DFT results

According to DFT-r2SCAN, an In atom (bonded to 5 O; 2.81 Å from the defect) at interstitial H (charge -1; as a hydroxyl; nearest metals Ga at 2.4 Å, In at 2.8 Å, In at 2.8 Å, Ga at 2.9 Å and Zn at 2.9 Å) in low-density amorphous InGaZnO4 (5.53 g/cm³) (remark: not checked against measurements; a learned potential made the glass; it may ionize in a larger cell; metals trap two of the electrons, and in HSE06 such forms are almost never as stable as charge +1; includes a lasting rearrangement of the glass; without the cell's charged background, about 0.2 eV higher per unit of positive charge; with the core hole its sign may differ) has an initial-state indium 1s core-electron binding energy minus its mean value in the film without defects of 0.14 eV and an initial-state In 1s core-level binding energy shift relative to the same atom in the defect-free structure of 0.17 eV.